Simulation summary

With DFT (r2SCAN), we obtain for the (010) surface of monoclinic TaNbAsP [Pc] (slab thickness = 9.6 Å) a surface energy per unit area of 2.03 J m⁻². With hybrid DFT (HSE06), we obtain for orthorhombic Pb4Te2SSe [Pmmm] (remark: doubtful: it includes the strain energy of another functional's geometry) a ΔH_mix relative to Pb4S3Se (Pmmm) and Pb4Te3Se (Pmmm) of 49.31 meV per atom.